DFT results

When Ca2 Cu1 Ni1 Sn4 (110) (Amm2, no. 38) (7.8 Å slab) is calculated with BEEF-vdW (remark: doubtful: it includes the strain energy of another functional's geometry), the surface energy γ is 0.69 J/m2. We ran SevenNet-0 (machine-learned potential) on α-uranic oxide (10-10) (P-3m1, no. 164) (19.5 Å slab) and found that its surface energy γ is 0.41 J/m2. We ran r2SCAN on the (010) surface of La3Pd2Sn4 (C2/m) (4.7 Å film) and found that its surface energy γ is 0.92 J/m2. When Cu2 Hf2 Pd1 (100) (P4/mbm, no. 127) (13.6 Å slab) is calculated with vdW-DF3-opt2 (remark: doubtful: it includes the strain energy of another functional's geometry), the surface energy γ is 2.08 J/m2. When ordered PdIn0.5Al0.5 (110) (P4/mmm, no. 123) (4.3 Å slab) is calculated with PBEsol, the surface energy γ is 1.25 J/m2. When Ag2 Ge1 S2 Se1 (100) (Cmc2_1, no. 36) (17.7 Å slab) is calculated with r2SCAN, the surface energy γ is 0.19 J/m2. We ran r2SCAN on Ag1 Cu1 Ni1 Sn1 (010) (P2_1/m, no. 11) (8.6 Å slab) and found that its surface energy γ is 1.00 J/m2. We ran PBEsol on the (100) surface of Cd5S2Te3 (Imm2) (4.4 Å film) and found that its surface energy γ is 0.25 J/m2. When Ca2 Rh1 Zn3 (10-10) (P6_3/mmc, no. 194) (4.6 Å slab) is calculated with PBEsol, the surface energy γ is 0.85 J/m2. We ran BEEF-vdW on Cu1 Mg2 (010) (Fddd, no. 70) (4.5 Å slab) (remark: doubtful: it includes the strain energy of another functional's geometry) and found that its surface energy γ is 0.97 J/m2. When Ruddlesden-Popper Ba2ZrO4 (100) (I4/mmm, no. 139) (6.3 Å slab) is calculated with PET-OMAD-S (machine-learned potential), the surface energy γ is 0.99 J/m2. We ran PET-OMAD-S (machine-learned potential) on Ba2 Sr2 Zn1 (110) (I4/mmm, no. 139) (8.7 Å slab) and found that its surface energy γ is 0.31 J/m2. We ran PET-OMat-S (machine-learned potential) on L10 TaIr (110) (10.1 Å slab) and found that its surface energy γ is 2.75 J/m2. When Hf2 N2 Se1 (11-20) (P6_3/mmc, no. 194) (5.4 Å slab) is calculated with r2SCAN, the surface energy γ is 1.40 J/m2. We ran HSE03 on Ba1 Ca1 Pt1 (100) (P4/nmm, no. 129) (9.4 Å slab) (remark: doubtful: it includes the strain energy of another functional's geometry) and found that its surface energy γ is 0.38 J/m2. We ran r²SCAN+D3(BJ) on beta-RbCO2 (010) (11.3 Å slab) and found that its surface energy γ is 1.60 J/m2.